[r2SCAN] monoclinic Ni3Pt2 (space group P21/m): mean Bader charge (Ni) = 0.20 e, mean Bader charge (Pt) = -0.30 e
[r2SCAN] triclinic CsNa2Li4B7O14 (space group P-1): mean Bader charge (Cs) = 0.90 e, mean Bader charge (Na) = 0.89 e, mean Bader charge (Li) = 0.90 e, mean Bader charge (B) = 2.42 e, mean Bader charge (O) = -1.66 e
[r²SCAN+rVV10] monoclinic ZrNb2Te6 (space group C2/m): mean Bader charge (Zr) = 1.57 e, mean Bader charge (Nb) = 1.23 e, mean Bader charge (Te) = -0.67 e
[r²SCAN+rVV10] monoclinic BaNiPaSe4 (space group P21/m): mean Bader charge (Ba) = 1.44 e, mean Bader charge (Ni) = 0.22 e, mean Bader charge (Pa) = 2.08 e, mean Bader charge (Se) = -0.94 e
[r2SCAN] monoclinic Sc2Mn2GeSiC (space group Cm): mean Bader charge (Sc) = 1.64 e, mean Bader charge (Mn) = 0.34 e, mean Bader charge (Ge) = -1.22 e, mean Bader charge (Si) = -0.96 e, mean Bader charge (C) = -1.78 e
[r2SCAN] tetragonal Re2Al (space group I4/mmm): mean Bader charge (Re) = -1.04 e, mean Bader charge (Al) = 2.08 e
[r²SCAN+rVV10] orthorhombic Cs2RhO3 (space group Cmcm): mean Bader charge (Cs) = 0.87 e, mean Bader charge (Rh) = 1.16 e, mean Bader charge (O) = -0.97 e
[r2SCAN] hexagonal NiZn2Al (space group P63/mmc): mean Bader charge (Ni) = -1.63 e, mean Bader charge (Zn) = 0.03 e, mean Bader charge (Al) = 1.57 e
[r²SCAN+rVV10] triclinic C16H15N3O6 (space group P1): mean Bader charge (C) = 0.35 e, mean Bader charge (H) = 0.18 e, mean Bader charge (O) = -0.98 e, mean Bader charge (N) = -0.78 e
[r²SCAN+rVV10] triclinic C20H16Cl2O4S2 (space group P-1): mean Bader charge (C) = -0.03 e, mean Bader charge (H) = 0.08 e, mean Bader charge (O) = -1.37 e, mean Bader charge (S) = 2.65 e, mean Bader charge (Cl) = -0.23 e
[r2SCAN] tetragonal Sr2Cu3AuSb4 (space group P-4m2): mean Bader charge (Sr) = 1.44 e, mean Bader charge (Cu) = -0.12 e, mean Bader charge (Au) = -0.74 e, mean Bader charge (Sb) = -0.45 e
[r²SCAN+rVV10] rhombohedral Tl4HfTe4 (space group R-3): mean Bader charge (Tl) = 0.43 e, mean Bader charge (Hf) = 1.82 e, mean Bader charge (Te) = -0.89 e
[r2SCAN] tetragonal SrCu6As4 (space group I4/mmm): mean Bader charge (Sr) = 1.40 e, mean Bader charge (Cu) = 0.23 e, mean Bader charge (As) = -0.69 e
[r2SCAN] monoclinic Sc4Cu2In5 (space group P2/m): mean Bader charge (Sc) = 1.47 e, mean Bader charge (Cu) = -1.22 e, mean Bader charge (In) = -0.69 e
[r²SCAN+rVV10] KBa2O (space group Cmme): mean Bader charge (K) = 0.17 e, mean Bader charge (Ba) = 0.65 e, mean Bader charge (O) = -1.48 e
[r2SCAN] monoclinic TlVO2F2 (space group P21/m): mean Bader charge (Tl) = 0.91 e, mean Bader charge (V) = 2.38 e, mean Bader charge (O) = -0.93 e, mean Bader charge (F) = -0.71 e
[r²SCAN+rVV10] monoclinic TaSe2 (space group C2/m): mean Bader charge (Ta) = 1.68 e, mean Bader charge (Se) = -0.84 e
[r2SCAN] rhombohedral MnCu8Zn6 (space group R-3): mean Bader charge (Mn) = 0.53 e, mean Bader charge (Cu) = -0.12 e, mean Bader charge (Zn) = 0.08 e
[r²SCAN+rVV10] orthorhombic CsYMgSe3 (space group Cmcm): mean Bader charge (Cs) = 0.81 e, mean Bader charge (Y) = 1.97 e, mean Bader charge (Mg) = 1.63 e, mean Bader charge (Se) = -1.47 e
[r2SCAN] Li2Ba3V2O7Cl4 (space group C2/m): mean Bader charge (Li) = 0.90 e, mean Bader charge (Ba) = 1.65 e, mean Bader charge (V) = 2.24 e, mean Bader charge (O) = -1.13 e, mean Bader charge (Cl) = -0.84 e
[r2SCAN] tetragonal Ti2CrGe2 (space group P4/mbm): mean Bader charge (Ti) = 1.24 e, mean Bader charge (Cr) = 0.33 e, mean Bader charge (Ge) = -1.41 e
[r2SCAN] tetragonal TiCu2Zn3 (space group P4/mmm): mean Bader charge (Ti) = 1.03 e, mean Bader charge (Cu) = -0.19 e, mean Bader charge (Zn) = -0.22 e
[r2SCAN] eta6-Cu5Sn4: mean Bader charge (Cu) = -0.18 e, mean Bader charge (Sn) = 0.23 e
[r2SCAN] orthorhombic ScPtB4 (space group Pbam): mean Bader charge (Sc) = 1.71 e, mean Bader charge (Pt) = -0.54 e, mean Bader charge (B) = -0.29 e